Simulation summary

We ran HSE06 on a Sc_Mo center in 2H-MoSe2 and found that its nearest-neighbor Sc-Se distance (charge state 0) is 2.60 Å, its Δr(Sc) from the lattice site, q = 0 is 0.01 Å, its nearest-neighbor Sc-Se distance (charge state -1) is 2.59 Å, its Δr(Sc) from the lattice site, q = -1 is 0.02 Å, its nearest-neighbor Sc-Se distance (charge state -2) is 2.60 Å and its Δr(Sc) from the lattice site, q = -2 is 0.02 Å.